| Crystal | Symmetry | Case | Method | Result |
|---|---|---|---|---|
| MnZnO2 | #115 | - | PBEsol+SOC | density of states within about 0.4 eV of the Fermi level 0.187 states/eV per atom; largest spin moment on one atom 4.330 μB; largest orbital moment on one atom, in size 0.002 μB |
| Ti2Si | #140 | - | r2SCAN+D3(BJ)+SOC | density of states within about 0.4 eV of the Fermi level 0.544 states/eV per atom |
| VCr2Rh9 | #164 | - | PBEsol+SOC | density of states within about 0.4 eV of the Fermi level 0.983 states/eV per atom; largest spin moment on one atom 1.905 μB; largest orbital moment on one atom, in size 0.016 μB |
| Al5N2Sb3 | #44 | - | r2SCAN | density of states within about 0.4 eV of the Fermi level 0.146 states/eV per atom; highest zone-centre vibration of the computed cell 667.2 cm⁻¹ |
| Hf2ZrIr6Pt3 | #12 | - | HSEsol | density of states within about 0.4 eV of the Fermi level 0.313 states/eV per atom |
| Ba2CoIr3As4 | C222 | - | HSE06 | density of states within about 0.4 eV of the Fermi level 0.365 states/eV per atom; spin polarisation near the Fermi level 10.61 %; largest spin moment on one atom 1.620 μB; energy of mixing from BaIr2As2 and BaCo2As2 in the I4/mmm structure -43.28 meV/atom |
| D022 niobium trialuminide | #139 | - | r2SCAN-L | density of states within about 0.4 eV of the Fermi level 0.169 states/eV per atom |
| CoAlRuCu | #139 | - | HSE06 | density of states within about 0.4 eV of the Fermi level 0.339 states/eV per atom; spin polarisation near the Fermi level 8.11 %; highest zone-centre vibration of the computed cell 332.3 cm⁻¹; largest spin moment on one atom 1.988 μB |
| Ti3V3C4Si2 | #156 | cell parameters taken from Ti3Ta3C4Si2 | LDA | density of states within about 0.4 eV of the Fermi level 0.518 states/eV per atom |
| ordered Hf0.75Zr0.25GeSb | #107 | at 1 GPa | HSE06 | density of states within about 0.4 eV of the Fermi level 0.273 states/eV per atom |
| HfTiNiW3 | R3m | - | MS1 | density of states within about 0.4 eV of the Fermi level 1.016 states/eV per atom; energy of mixing from HfTiNi4 and HfTiW4 in the F-43m structure 124.6 meV/atom |
| Ag2PbSeTe2 | #36 | - | mBEEF | density of states within about 0.4 eV of the Fermi level 0.479 states/eV per atom |